First-principles data

Calculations on La3Zr2N4 (P-3m1) with r2SCAN yield a DOS within ~0.2 eV of E<sub>F</sub> of 0.412 states/eV per atom.
With PBEsol, we obtain for NaCaCdInBr<sub>6</sub> (R3) an atomic volume of 31.1 Å3/atom.